{"formula": "NbCoAl(100)", "sg": "No. 62", "case": "6.0 Å thick film", "xc": "DFT-r2SCAN", "surface energy per unit area [J/m²]": 2.56}
{"formula": "ordered In0.2Ga0.8Sb(100)", "sg": "No. 82", "case": "19.6 Å thick film", "xc": "DFT-HSE06", "conduction band minimum below the vacuum level [eV]": 3.79}
{"formula": "Sc6BSe5", "sg": "No. 12", "xc": "DFT-r2SCAN", "a-axis lattice constant [Å]": 6.618, "unit-cell parameter b [Å]": 11.45, "cell parameter along the c axis [Å]": 6.596}
{"formula": "HfNb2Ti3C6", "sg": "C2/m", "case": "Si substituting for C (site 2 of 2), 1 in 18", "xc": "DFT-HSE06", "DOS near EF (about ±0.4 eV) [states/eV per atom]": 0.230}